Calculated properties

Zn-substituted perovskite SrHfO3 (1 Zn on Sr sites per 8 formula units), σ = 0, SG Pm, a_pc ≤ b_pc ≤ c_pc by PBEsol on r2SCAN+rVV10 geometries (remark: not checked against measurements) -> a-axis Born effective charge averaged over the Sr atoms 2.51 e, ⟨Z*_bb⟩ of Sr 2.51 e, mean cc component of the Born effective charge tensor of Sr 2.49 e, a-axis Born effective charge averaged over the Zn atoms 2.35 e, ⟨Z*_bb⟩ of Zn 1.85 e, mean cc component of the Born effective charge tensor of Zn 2.24 e